gaseous AsOCl3, name: trichlorooxoarsenic by ωB97M-V//ωB97X-D3(BJ) → contribution of chlorine 3p atomic orbitals to the molecular orbital holding the excess electron in the relaxed anion 55 %, contribution of arsenic 4s atomic orbitals to the molecular orbital holding the excess electron in the relaxed anion 23 %, contribution of oxygen 2p atomic orbitals to the molecular orbital holding the excess electron in the relaxed anion 10 %, contribution of arsenic 4p atomic orbitals to the molecular orbital holding the excess electron in the relaxed anion 9 %, rms radius of the added electron's orbital at the anion equilibrium geometry 2.3 angstrom
gaseous SiCl3(OH), name: trichloro(hydroxy)silane by ωB97M-V//ωB97X-D3(BJ) → contribution of chlorine 3p atomic orbitals to the molecular orbital holding the excess electron in the relaxed anion 37 %, contribution of silicon 3s atomic orbitals to the molecular orbital holding the excess electron in the relaxed anion 29 %, contribution of silicon 3p atomic orbitals to the molecular orbital holding the excess electron in the relaxed anion 23 %, added-electron orbital character not attributable to occupied free-atom shells (geometry-optimized anion) 6 %, rms radius of the added electron's orbital at the anion equilibrium geometry 2.1 angstrom
gaseous SbCl4, name: antimony tetrachloride by ωB97M-V//ωB97X-D3(BJ) → contribution of chlorine 3p atomic orbitals to the molecular orbital holding the excess electron in the relaxed anion 67 %, contribution of antimony 5s atomic orbitals to the molecular orbital holding the excess electron in the relaxed anion 18 %, contribution of antimony 5p atomic orbitals to the molecular orbital holding the excess electron in the relaxed anion 13 %, rms radius of the added electron's orbital at the anion equilibrium geometry 2.5 angstrom
gaseous Si(GeH3)Cl3, name: trichloro(germyl)silane by ωB97M-V//ωB97X-D3(BJ) → contribution of chlorine 3p atomic orbitals to the molecular orbital holding the excess electron in the relaxed anion 34 %, contribution of silicon 3p atomic orbitals to the molecular orbital holding the excess electron in the relaxed anion 32 %, contribution of silicon 3s atomic orbitals to the molecular orbital holding the excess electron in the relaxed anion 23 %, rms radius of the added electron's orbital at the anion equilibrium geometry 2.1 angstrom
gaseous Si(iPr)Cl3, name: trichloro(isopropyl)silane by ωB97M-V//ωB97X-D3(BJ) → contribution of chlorine 3p atomic orbitals to the molecular orbital holding the excess electron in the relaxed anion 34 %, contribution of silicon 3p atomic orbitals to the molecular orbital holding the excess electron in the relaxed anion 32 %, contribution of silicon 3s atomic orbitals to the molecular orbital holding the excess electron in the relaxed anion 24 %, added-electron orbital character not attributable to occupied free-atom shells (geometry-optimized anion) 4 %, rms radius of the added electron's orbital at the anion equilibrium geometry 2.1 angstrom
gaseous SiPhCl3, name: trichloro(phenyl)silane by ωB97M-V//ωB97X-D3(BJ) → contribution of chlorine 3p atomic orbitals to the molecular orbital holding the excess electron in the relaxed anion 34 %, contribution of silicon 3p atomic orbitals to the molecular orbital holding the excess electron in the relaxed anion 31 %, contribution of silicon 3s atomic orbitals to the molecular orbital holding the excess electron in the relaxed anion 24 %, added-electron orbital character not attributable to occupied free-atom shells (geometry-optimized anion) 4 %, rms radius of the added electron's orbital at the anion equilibrium geometry 2.1 angstrom
gaseous SiF2Cl2, name: dichlorodifluorosilane by ωB97M-V//ωB97X-D3(BJ) → contribution of chlorine 3p atomic orbitals to the molecular orbital holding the excess electron in the relaxed anion 34 %, contribution of silicon 3s atomic orbitals to the molecular orbital holding the excess electron in the relaxed anion 32 %, contribution of silicon 3p atomic orbitals to the molecular orbital holding the excess electron in the relaxed anion 21 %, contribution of fluorine 2p atomic orbitals to the molecular orbital holding the excess electron in the relaxed anion 5 %, added-electron orbital character not attributable to occupied free-atom shells (geometry-optimized anion) 6 %, rms radius of the added electron's orbital at the anion equilibrium geometry 2.0 angstrom
gaseous SnCl4(py), name: tetrachloro(pyridine)tin by ωB97M-V//ωB97X-D3(BJ) → contribution of chlorine 3p atomic orbitals to the molecular orbital holding the excess electron in the relaxed anion 44 %, contribution of tin 5s atomic orbitals to the molecular orbital holding the excess electron in the relaxed anion 36 %, contribution of tin 5p atomic orbitals to the molecular orbital holding the excess electron in the relaxed anion 10 %, rms radius of the added electron's orbital at the anion equilibrium geometry 2.4 angstrom
gaseous SnCl3(NEtMe), name: trichloro(ethylmethylamido)tin by ωB97M-V//ωB97X-D3(BJ) → contribution of chlorine 3p atomic orbitals to the molecular orbital holding the excess electron in the relaxed anion 42 %, contribution of tin 5s atomic orbitals to the molecular orbital holding the excess electron in the relaxed anion 33 %, contribution of tin 5p atomic orbitals to the molecular orbital holding the excess electron in the relaxed anion 16 %, rms radius of the added electron's orbital at the anion equilibrium geometry 2.3 angstrom
gaseous Si(vinyl)Cl3, name: trichloro(vinyl)silane by ωB97M-V//ωB97X-D3(BJ) → contribution of chlorine 3p atomic orbitals to the molecular orbital holding the excess electron in the relaxed anion 34 %, contribution of silicon 3p atomic orbitals to the molecular orbital holding the excess electron in the relaxed anion 30 %, contribution of silicon 3s atomic orbitals to the molecular orbital holding the excess electron in the relaxed anion 25 %, added-electron orbital character not attributable to occupied free-atom shells (geometry-optimized anion) 5 %, rms radius of the added electron's orbital at the anion equilibrium geometry 2.1 angstrom